First-principles data

zinc selenide (ZnSe) (R3m, rhombohedral), (11-20) surface, 10.0 Å thick film by optB88-vdW → theoretical Eg (direct) 2.078 eV; vs measured: bulk ZnSe (zincblende, F-43m): band gap = 2.82 eV (direct)
Ge2Si3 (C2/c), (110) surface, 9.4 Å film, hydrogen-capped by hybrid DFT (HSE06) → theoretical Eg (direct) 2.791 eV, surface energy referenced to the bulk and molecular H2 0.271 J/m2